Simulation summary

We ran r²SCAN on Ir5Ta in Cmmm and found that its a-axis lattice constant is 3.883 angstrom, its b-axis lattice constant is 11.64 angstrom, its c is 3.891 angstrom, its D_calc is 21.56 g/cc, its mean distance to the closest neighbouring atom is 2.710 angstrom and its minimum nearest-neighbour distance is 2.708 angstrom.
When Ga3Pt4SiSr2 in C222 is calculated with r²SCAN (remark: doubtful: a reported test of magnetic order or of stability may not show what is said of it), the a-axis lattice constant is 5.931 angstrom and the b-axis lattice constant is 6.557 angstrom.
As measured, Se (P3121) has a = 4.36, c = 4.96 Å (γ). When elemental selenium in P3_121 is calculated with rev-vdW-DF2, the a-axis lattice constant is 4.115 angstrom and the c is 5.163 angstrom.
We ran GGA-PBEsol on ditantalum pentoxide in Cmmm and found that its a-axis lattice constant is 3.845 angstrom, its b-axis lattice constant is 13.01 angstrom and its c is 3.863 angstrom.
When AlAu in P-6m2 is calculated with r²SCAN, the a-axis lattice constant is 3.931 angstrom and the c is 2.783 angstrom.
When Ge2Sn in Cmcm is calculated with r²SCAN, the a-axis lattice constant is 4.178 angstrom, the b-axis lattice constant is 22.23 angstrom, the c is 6.902 angstrom, the D_calc is 5.471 g/cc, the mean distance to the closest neighbouring atom is 2.540 angstrom and the minimum interatomic distance excluding H atoms is 2.476 angstrom.
We ran r²SCAN on SrZrTeO6 in P312 and found that its a-axis lattice constant is 5.413 angstrom and its c is 5.275 angstrom.
When In3N8Sc4Y in Pm is calculated with r²SCAN, the a-axis lattice constant is 5.655 angstrom, the b-axis lattice constant is 3.269 angstrom and the c is 10.77 angstrom.
We ran r²SCAN on Zr-site Mo (next to 4 Sc and 8 Zr) in Sc4Zr5 in I4/mmm (1 out of 15) and found that its a-axis lattice constant is 9.728 angstrom, its c is 4.451 angstrom, its doped-site bond distance d_avg, averaged over the 12 nearest neighbours is 3.099 angstrom and its change in cell volume per atom is -1.772 %.
When Zn-site vanadium (site 1 of 3) in Cd3HgTe7Zn3 in R3m (1 out of 9) is calculated with r²SCAN, the a-axis lattice constant is 4.510 angstrom, the c is 77.42 angstrom, the doped-site bond distance d_avg, averaged over the 4 nearest neighbours is 2.770 angstrom and the change in cell volume per atom is 0.466 %.
We ran r²SCAN on Y-site Bi in CsTe3YZn in Cmcm (1 out of 6) and found that its a-axis lattice constant is 4.437 angstrom, its b-axis lattice constant is 17.09 angstrom, its c is 11.75 angstrom, its doped-site bond distance d_avg, averaged over the 6 nearest neighbours is 3.121 angstrom and its change in cell volume per atom is 0.443 %.
When Zn-site W in chalcopyrite zinc germanium diarsenide in I-42d (1 out of 8) is calculated with r²SCAN, the a-axis lattice constant is 5.681 angstrom, the c is 11.26 angstrom, the doped-site bond distance d_avg, averaged over the 4 nearest neighbours is 2.413 angstrom and the change in cell volume per atom is 0.822 %.
When Cl6K2SbTl in R3 is calculated with r²SCAN, the a-axis lattice constant is 7.716 angstrom and the c is 19.60 angstrom.
We ran HSE on F-site Cl in AtFRa in P4/nmm (1 out of 8) and found that its a-axis lattice constant is 4.872 angstrom, its c is 8.672 angstrom, its doped-site bond distance d_avg, averaged over the 4 nearest neighbours is 3.036 angstrom and its change in cell volume per atom is 2.867 %.
We ran HSE06+D3 on AsCuF5 in C2/c (remark: not the ground state) and found that its a-axis lattice constant is 7.063 angstrom, its b-axis lattice constant is 7.879 angstrom, its c is 7.248 angstrom, its D_calc is 3.951 g/cc, its mean distance to the closest neighbouring atom is 1.843 angstrom and its β angle of the conventional unit cell is 103.3 °.
When Sb substituting for Se in K2PbSSe in P-1 (1 in 6) is calculated with HSE, the a-axis lattice constant is 4.408 angstrom, the b-axis lattice constant is 9.169 angstrom, the c is 9.632 angstrom, the doped-site bond distance d_avg, averaged over the 2 nearest neighbours is 3.019 angstrom and the change in cell volume per atom is 1.702 %.